{"compound": "SnAgMgLi", "space_group": "F-43m", "method": "optB88-vdW", "heat of formation [eV per atom]": -0.25}
{"compound": "wurtzite InP", "space_group": "P63mc", "lab value": "InP (F-43m): Poisson's ratio 0.36, microindentation hardness 4.1 GPa, longitudinal speed of sound 5.13 km/s, Debye temperature 422 K (300 K, calorimetric); InP (zincblende, F-43m): transverse speed of sound 3.103 km/s (300 K, one of two shear modes)", "method": "GFN1-xTB (tight binding)", "C44 [GPa]": 20.27, "Poisson's ratio (Voigt–Reuss–Hill average)": 0.333, "Vickers hardness predicted by an empirical model [GPa]": 3.849, "longitudinal wave speed c_L in a polycrystal [km/s]": 4.736, "polycrystalline shear wave velocity [km/s]": 2.372, "elastic Debye temperature θ_D [K]": 265.0}
{"compound": "wurtzite SiGe", "space_group": "P6_3mc", "method": "HSE06@PBE", "computed smallest valence-to-conduction band gap at the same k-point [eV]": 1.072}
{"compound": "GeSiAs2O", "space_group": "Cc", "method": "GGA-PBEsol", "remark": "without LO-TO splitting", "highest optical phonon frequency at Γ [cm⁻¹]": 815}